Sr3AlN3 (P63/m) by DFT (r2SCAN) => average on-site IFC (Sr) 107 N/m, average on-site IFC (Al) 330 N/m, average on-site IFC (N) 157 N/m
CdS (R3m) by r²SCAN+rVV10 => average on-site IFC (Cd) 99 N/m, average on-site IFC (S) 127 N/m
UMoO5 (Pcca) by r²SCAN+U => average on-site IFC (U) 408 N/m, average on-site IFC (Mo) 639 N/m, average on-site IFC (O) 198 N/m
Cu2Ga2Se3S (C2) by DFT (r2SCAN) => average on-site IFC (Cu) 65 N/m, average on-site IFC (Ga) 155 N/m, average on-site IFC (Se) 149 N/m, average on-site IFC (S) 158 N/m
mullite-type LaMn2O5 by r²SCAN+U => average on-site IFC (La) 206 N/m, average on-site IFC (Mn) 375 N/m, average on-site IFC (O) 200 N/m
Tl2TeI2Cl4 (I4/m) by r²SCAN+rVV10 => average on-site IFC (Tl) 17 N/m, average on-site IFC (Te) 177 N/m, average on-site IFC (I) 47 N/m, average on-site IFC (Cl) 49 N/m
MgHf2O5 (Cmcm) by DFT (r2SCAN) => average on-site IFC (Mg) 147 N/m, average on-site IFC (Hf) 431 N/m, average on-site IFC (O) 226 N/m
CaCoOS (P63mc) by DFT (r2SCAN) => average on-site IFC (Ca) 116 N/m, average on-site IFC (Co) 173 N/m, average on-site IFC (O) 163 N/m, average on-site IFC (S) 135 N/m
Y4N2SeS2 (C2/m) by DFT (r2SCAN) => average on-site IFC (Y) 184 N/m, average on-site IFC (N) 194 N/m, average on-site IFC (Se) 128 N/m, average on-site IFC (S) 96 N/m
CuBO2 (I-42d) by DFT (r2SCAN) => average on-site IFC (Cu) 70 N/m, average on-site IFC (B) 405 N/m, average on-site IFC (O) 338 N/m
CsAu3Se2 (P-3m1) by r²SCAN+rVV10 => average on-site IFC (Cs) 23 N/m, average on-site IFC (Au) 103 N/m, average on-site IFC (Se) 148 N/m
BiInSe2 (R3m) by r²SCAN+rVV10 => average on-site IFC (Bi) 76 N/m, average on-site IFC (In) 26 N/m, average on-site IFC (Se) 60 N/m
Ba2CaO3 (P-3m1) by DFT (r2SCAN) => average on-site IFC (Ba) 99 N/m, average on-site IFC (Ca) 91 N/m, average on-site IFC (O) 69 N/m
CuAl (C2/m) by DFT (r2SCAN) => average on-site IFC (Cu) 85 N/m, average on-site IFC (Al) 126 N/m
pyrochlore-type PbTcO3 by DFT (r2SCAN) => average on-site IFC (Pb) 54 N/m, average on-site IFC (Tc) 458 N/m, average on-site IFC (O) 173 N/m
TlAgS (Pnma) by DFT (r2SCAN) => average on-site IFC (Tl) 25 N/m, average on-site IFC (Ag) 51 N/m, average on-site IFC (S) 78 N/m